Q: What does transition-state theory on r²SCAN+rVV10 give for the reaction [CHO2]* + Hf(NMe2)4 → NMe2* + [CHO2]Hf(NMe2)3 (Hf(NMe2)4 = tetrakis(dimethylamido)hafnium) at a full inhibitor layer of HCOOH (bound by HCOOH + NH2* → CHO2* + NH3; 4.3 per nm²) on amorphous Si3N4 with 4.3 NH2 and 4.3 NH per nm² (1.16 nm² cell, gas at 10 Pa) (remark: not checked against measurements; an unconfirmed saddle; its edge-sharing tetrahedra may be unusually reactive; one patch of a glass that a learned potential made; other bonds change too; the slab has a lower form; with estimated vibrations)?
A: The log10 of the site-normalised net rate (s⁻¹) at 150 °C, parallel reactions not considered is -3.1, the log10 of the site-normalised net rate (s⁻¹) at 250 °C, parallel reactions not considered is -3.5 and the log10 of the site-normalised net rate (s⁻¹) at 350 °C, parallel reactions not considered is -3.8.

Q: What does transition-state theory on HSE06-D3(BJ)//r²SCAN+rVV10 give for the reaction Ru(tmm)(CO)3 → Ru(tmm)(CO)2* + CO (Ru(tmm)(CO)3 = tricarbonyl(trimethylenemethane)ruthenium) at a full inhibitor layer of butanethiol (bound by BuSH + OH* → C4H9S* + H2O; 2.7 per nm²) on amorphous TiO2 with 4.1 OH per nm² (1.46 nm² cell, gas at 10 Pa) (remark: not checked against measurements; one patch of a glass that a learned potential made; with estimated vibrations)?
A: The log10 of the site-normalised net rate (s⁻¹) at 150 °C, parallel reactions not considered is -16.2, the log10 of the site-normalised net rate (s⁻¹) at 250 °C, parallel reactions not considered is -13.3 and the log10 of the site-normalised net rate (s⁻¹) at 350 °C, parallel reactions not considered is -11.3.

Q: What does transition-state theory on r²SCAN+rVV10 give for the reaction iPrOH → OiPr* + H* (by O-H scission; iPrOH = isopropanol) on a-Al2O3 slab with 7.2 surface OH per nm² (in-plane cell area 1.11 nm², pressure of the gas 10 Pa) (remark: this method missed its lab check on sticking probabilities; one patch of a glass that a learned potential made; the product can fall back, so it assumes a further step that takes 1 s; the product is barely a minimum; the slab has a lower form; with estimated vibrations)?
A: The log10 of the site-normalised net rate (s⁻¹) at 150 °C, parallel reactions not considered is -6.8, the log10 of the site-normalised net rate (s⁻¹) at 250 °C, parallel reactions not considered is -7.6, the log10 of the site-normalised net rate (s⁻¹) at 350 °C, parallel reactions not considered is -8.6 and the log10 of the site-normalised net rate (s⁻¹) at 450 °C, parallel reactions not considered is -9.3.

Q: What does transition-state theory on r²SCAN+rVV10 give for the reaction O-H* + Hf(NMe2)4 → O-Hf(NMe2)3* + HNMe2 (Hf(NMe2)4 = tetrakis(dimethylamido)hafnium) at a full inhibitor layer of 1,3-dimethylimidazol-2-ylidene (bound by IMe + H* → C5H9N2*; 0.8 per nm²) on a-HfO2 slab with 6.7 surface OH per nm² (in-plane cell area 1.19 nm², pressure of the gas 10 Pa) (remark: not checked against measurements; crowded by its periodic images; one patch of a glass that a learned potential made; with estimated vibrations)?
A: The log10 of the site-normalised net rate (s⁻¹) at 150 °C, parallel reactions not considered is 4.1, the log10 of the site-normalised net rate (s⁻¹) at 250 °C, parallel reactions not considered is 4.1 and the log10 of the site-normalised net rate (s⁻¹) at 350 °C, parallel reactions not considered is 4.0.

Task: estimate the transition-state theory on r²SCAN+rVV10 result for the reaction O-H* + Ru(EtCp)2 → O-Ru(EtCp)* + EtCpH (Ru(EtCp)2 = bis(ethylcyclopentadienyl)ruthenium) at a full inhibitor layer of acetylacetone (enol) (bound by Hacac → C5H7O2* + H*; 0.7 per nm²) on a-SiO2 slab with 4.1 surface OH per nm² (in-plane cell area 1.45 nm², pressure of the gas 10 Pa) (remark: not checked against measurements; one patch of a glass that a learned potential made; the product can fall back, so it assumes a further step that takes 1 s; the slab has a lower form; with estimated vibrations).
Answer: log10 of the site-normalised net rate (s⁻¹) at 150 °C, parallel reactions not considered -15.4, log10 of the site-normalised net rate (s⁻¹) at 250 °C, parallel reactions not considered -14.7 and log10 of the site-normalised net rate (s⁻¹) at 350 °C, parallel reactions not considered -14.0

Task: estimate the transition-state theory on rev-vdW-DF2//r²SCAN+rVV10 result for the reaction MoCl5 → MoCl4* + Cl* at a full inhibitor layer of (dimethylamino)trimethylsilane (bound by SiMe3(NMe2) + H* → SiC3H9* + C2H7N; 2.5 per nm²) on disordered RuO2 layer on Ru(0001), with 3.8 OH per nm² (a model of ruthenium's native oxide) (in-plane cell area 1.57 nm², pressure of the gas 10 Pa) (remark: not checked against measurements; its electronic state is in doubt; one patch of a glass that a learned potential made; the product can fall back, so it assumes a further step that takes 1 s; the top may be a constrained point on the way into the layer; with estimated vibrations).
Answer: log10 of the site-normalised net rate (s⁻¹) at 250 °C, parallel reactions not considered -14.0, log10 of the site-normalised net rate (s⁻¹) at 400 °C, parallel reactions not considered -14.2 and log10 of the site-normalised net rate (s⁻¹) at 550 °C, parallel reactions not considered -14.2

Q: What does transition-state theory on optB88-vdW//r²SCAN+rVV10 give for the reaction SiH2(NEt2)2 → C8H21N2Si* + H* (by C-H scission; SiH2(NEt2)2 = bis(diethylamino)silane) on bare Ru(0001) (1.57 nm² cell, gas at 10 Pa) (remark: r2SCAN+rVV10 missed its lab check on sticking probabilities; a lower path may exist; other bonds change too; with estimated vibrations)?
A: The log10 of the site-normalised net rate (s⁻¹) at 150 °C, parallel reactions not considered is 4.3, the log10 of the site-normalised net rate (s⁻¹) at 250 °C, parallel reactions not considered is 4.2, the log10 of the site-normalised net rate (s⁻¹) at 350 °C, parallel reactions not considered is 4.2 and the log10 of the site-normalised net rate (s⁻¹) at 450 °C, parallel reactions not considered is 4.2.

Q: What does transition-state theory on r²SCAN+rVV10 give for the reaction MoF6 → MoF6* (between the inhibitors) at a full inhibitor layer of acetylacetone (enol) (bound by Hacac → C5H7O2* + ½ H2; 2.7 per nm²) on bare W(110) (1.48 nm² cell, gas at 10 Pa) (remark: not checked against measurements; each molecule is taken to wait as the bound ion; from a constrained structure, not a true saddle; the adsorbed precursor is ionized, so this holds only at about one per cell; the inhibitors move aside, over an unknown barrier; the product can fall back, so it assumes a further step that takes 1 s; the top may be a constrained point on the way into the layer; with estimated vibrations)?
A: The log10 of the site-normalised net rate (s⁻¹) at 250 °C, parallel reactions not considered is 3.8, the log10 of the site-normalised net rate (s⁻¹) at 400 °C, parallel reactions not considered is 2.1 and the log10 of the site-normalised net rate (s⁻¹) at 550 °C, parallel reactions not considered is -0.5.

Q: What does transition-state theory on HSE06-D3(BJ)//r²SCAN+rVV10 give for the reaction O-H* + Ru(tmm)(CO)3 → O-Ru(CO)3(tmm·H)* (Ru(tmm)(CO)3 = tricarbonyl(trimethylenemethane)ruthenium) at a full inhibitor layer of acetic acid (bound by AcOH + OH* → C2H3O2* + H2O; 4.5 per nm²), less one molecule per cell, on hydroxylated monoclinic ZrO2(-111), with 4.5 bridging OH per nm² (1.33 nm² cell, gas at 10 Pa) (remark: not checked against measurements; the product can fall back, so it assumes a further step that takes 1 s; with estimated vibrations)?
A: The log10 of the site-normalised net rate (s⁻¹) at 150 °C, parallel reactions not considered is -16.5, the log10 of the site-normalised net rate (s⁻¹) at 250 °C, parallel reactions not considered is -15.9 and the log10 of the site-normalised net rate (s⁻¹) at 350 °C, parallel reactions not considered is -15.5.

Q: What does transition-state theory on r²SCAN+rVV10 give for the reaction MoCl5 → MoCl4* + Cl* at a full inhibitor layer of butylphosphonic acid (bound by BuPO3H2 → PC4H10O3* + ½ H2; 5.6 per nm²), less one molecule per cell, on TiN (100), bare (in-plane cell area 1.78 nm², pressure of the gas 10 Pa) (remark: not checked against measurements; a product has no bond to the surface, and might desorb; an unconfirmed saddle; each molecule is taken to wait as the bound ion; the adsorbed precursor is ionized, so this holds only at about one per cell; the product can fall back, so it assumes a further step that takes 1 s; with estimated vibrations)?
A: The log10 of the site-normalised net rate (s⁻¹) at 250 °C, parallel reactions not considered is 1.6, the log10 of the site-normalised net rate (s⁻¹) at 400 °C, parallel reactions not considered is -0.1 and the log10 of the site-normalised net rate (s⁻¹) at 550 °C, parallel reactions not considered is -2.7.

Task: estimate the transition-state theory on rev-vdW-DF2//r²SCAN+rVV10 result for the reaction [C5H14NSi]* + Ru(EtCp)2 → EtCp* + [C5H14NSi]Ru(EtCp)* (Ru(EtCp)2 = bis(ethylcyclopentadienyl)ruthenium) at a full inhibitor layer of (dimethylamino)trimethylsilane (bound by SiMe3(NMe2) → SiC5H14N* + ½ H2; 2.0 per nm²) on Co(0001) (clean surface) (in-plane cell area 1.47 nm², pressure of the gas 10 Pa) (remark: not checked against measurements; a structure isn't fully relaxed; from a constrained structure, not a true saddle; the final products' energy is unknown; with estimated vibrations).
Answer: log10 of the site-normalised net rate (s⁻¹) at 150 °C, parallel reactions not considered -26.4, log10 of the site-normalised net rate (s⁻¹) at 250 °C, parallel reactions not considered -21.6 and log10 of the site-normalised net rate (s⁻¹) at 350 °C, parallel reactions not considered -18.3

Q: What does transition-state theory on optB88-vdW//r²SCAN+rVV10 give for the reaction C4H9S* + H2O → BuSH + OH* at a full inhibitor layer of butanethiol (bound by BuSH + OH* → C4H9S* + H2O; 3.1 per nm²) on a-Ta2O5 slab with 4.7 surface OH per nm² (in-plane cell area 1.27 nm², pressure of the gas 10 Pa) (remark: r2SCAN+rVV10 missed its lab check on layers' densities and losses; one patch of a glass that a learned potential made; the slab has a lower form)?
A: The log10 of the site-normalised net rate (s⁻¹) at 150 °C, parallel reactions not considered is 4.2, the log10 of the site-normalised net rate (s⁻¹) at 250 °C, parallel reactions not considered is 3.7, the log10 of the site-normalised net rate (s⁻¹) at 350 °C, parallel reactions not considered is 3.3 and the log10 of the site-normalised net rate (s⁻¹) at 450 °C, parallel reactions not considered is 3.0.

Task: estimate the transition-state theory on r²SCAN+rVV10 result for the reaction AlHMe2 → AlHMe* + Me* (AlHMe2 = hydridodimethylaluminium) on bare Cu(111) (0.88 nm² cell, gas at 10 Pa) (remark: this method missed its lab check on sticking probabilities; the product can fall back, so it assumes a further step that takes 1 s; with estimated vibrations).
Answer: log10 of the site-normalised net rate (s⁻¹) at 150 °C, parallel reactions not considered -2.0, log10 of the site-normalised net rate (s⁻¹) at 250 °C, parallel reactions not considered -1.6, log10 of the site-normalised net rate (s⁻¹) at 350 °C, parallel reactions not considered -1.3 and log10 of the site-normalised net rate (s⁻¹) at 450 °C, parallel reactions not considered -1.7

Q: What does transition-state theory on ωB97M-V//r²SCAN+rVV10 give for the reaction O-H* + Si(nPr)(OMe)3 → O-Si(nPr)(OMe)2* + MeOH (Si(nPr)(OMe)3 = trimethoxy(propyl)silane) on amorphous WO3 with an OH density of 4.1 nm⁻², as a model of native W oxide (in-plane cell area 1.46 nm², pressure of the gas 10 Pa) (remark: r2SCAN+rVV10 missed its lab check on sticking probabilities; a higher saddle may lie on the way; an upper limit; no saddle was found; one patch of a glass that a learned potential made)?
A: The log10 of the site-normalised net rate (s⁻¹) at 150 °C, parallel reactions not considered is 4.3, the log10 of the site-normalised net rate (s⁻¹) at 250 °C, parallel reactions not considered is 4.3, the log10 of the site-normalised net rate (s⁻¹) at 350 °C, parallel reactions not considered is 4.2 and the log10 of the site-normalised net rate (s⁻¹) at 450 °C, parallel reactions not considered is 4.2.

Task: estimate the transition-state theory on optB88-vdW//r²SCAN+rVV10 result for the reaction [C6H5N]H* + MoCp2H2 → [C6H5N]MoH(C5H5)2* + H2 (MoCp2H2 = bis(cyclopentadienyl)dihydridomolybdenum) at a full inhibitor layer of aniline (bound by aniline → C6H6N* + ½ H2; 2.6 per nm²) on Mo(110) (clean surface) (in-plane cell area 1.54 nm², pressure of the gas 10 Pa) (remark: not checked against measurements; from a constrained structure, not a true saddle; the final products' energy is unknown; with estimated vibrations).
Answer: log10 of the site-normalised net rate (s⁻¹) at 150 °C, parallel reactions not considered -28.5, log10 of the site-normalised net rate (s⁻¹) at 250 °C, parallel reactions not considered -23.4 and log10 of the site-normalised net rate (s⁻¹) at 350 °C, parallel reactions not considered -19.8

Task: estimate the transition-state theory on rev-vdW-DF2//r²SCAN+rVV10 result for the reaction Si-H* + Ru(EtCp)(dmpd) → Si-Ru(EtCp)* + Hdmpd (Ru(EtCp)(dmpd) = (2,4-dimethylpentadienyl)(ethylcyclopentadienyl)ruthenium) on H-passivated Si(100)-2×1 with each dimer atom bonded to one H (in-plane cell area 1.18 nm², pressure of the gas 10 Pa) (remark: this method missed its lab check on sticking probabilities; crowded by its periodic images).
Answer: log10 of the site-normalised net rate (s⁻¹) at 150 °C, parallel reactions not considered -11.8, log10 of the site-normalised net rate (s⁻¹) at 250 °C, parallel reactions not considered -9.6, log10 of the site-normalised net rate (s⁻¹) at 350 °C, parallel reactions not considered -8.2 and log10 of the site-normalised net rate (s⁻¹) at 450 °C, parallel reactions not considered -7.1

Q: What does transition-state theory on r²SCAN+rVV10 give for the reaction MoO2Cl2 → MoO2Cl* + Cl* at a full inhibitor layer of butanethiol (bound by BuSH + OH* → C4H9S* + H2O; 5.2 per nm²) on amorphous InGaZnO4 with 6.9 OH per nm² (1.16 nm² cell, gas at 10 Pa) (remark: not checked against measurements; an unconfirmed saddle; one patch of a glass that a learned potential made; the product can fall back, so it assumes a further step that takes 1 s; the slab has a lower form; with estimated vibrations)?
A: The log10 of the site-normalised net rate (s⁻¹) at 250 °C, parallel reactions not considered is -14.1, the log10 of the site-normalised net rate (s⁻¹) at 400 °C, parallel reactions not considered is -13.9 and the log10 of the site-normalised net rate (s⁻¹) at 550 °C, parallel reactions not considered is -13.7.

Q: What does transition-state theory on r²SCAN+rVV10 give for the reaction O-H* + Hf(NEtMe)4 → O-Hf(NEtMe)3* + HNEtMe (Hf(NEtMe)4 = tetrakis(ethylmethylamido)hafnium) on Cu2O(100) with 5.6 bridging OH per nm² (a model of copper's native oxide) (1.43 nm² cell, gas at 10 Pa) (remark: this method missed its lab check on sticking probabilities; an upper limit; no saddle was found)?
A: The log10 of the site-normalised net rate (s⁻¹) at 150 °C, parallel reactions not considered is 4.1, the log10 of the site-normalised net rate (s⁻¹) at 250 °C, parallel reactions not considered is 4.1, the log10 of the site-normalised net rate (s⁻¹) at 350 °C, parallel reactions not considered is 4.0 and the log10 of the site-normalised net rate (s⁻¹) at 450 °C, parallel reactions not considered is 4.0.